At the DFT-PBE level, HfSiC2 in R3m shows an E_form of 0.0 eV/atom.

At the DFT-r2SCAN level, 211 MAX phase Nb2AlC shows an E_form of -0.6 eV/atom.